DFT results

PET-OMAD-S (machine-learned potential) run on Ga2Al3P4As (space group R3m) finished: bulk modulus = 78 GPa
DFT-PBEsol run on trigonal Ga6PAs5 (space group P3m1) finished: bulk modulus = 72 GPa
DFT-PBE run on GaAl4P5 (space group I-4) finished: bulk modulus = 82 GPa
PET-OMat-S (machine-learned potential) run on tetragonal IrCoNiAl3 (space group P4mm) finished: bulk modulus = 183 GPa
DFT-r2SCAN run on ilmenite NiTiO3 (space group R-3) finished: bulk modulus = 203 GPa
PET-OMat-S (machine-learned potential) run on trigonal FeGa2F9 (space group P-3m1) finished: bulk modulus = 104 GPa
DFT-PBEsol run on orthorhombic P2TaNbO8 (space group Immm) finished: bulk modulus = 275 GPa
DFT-PBEsol run on orthorhombic Sn3Si (space group Fmm2) finished: bulk modulus = 40 GPa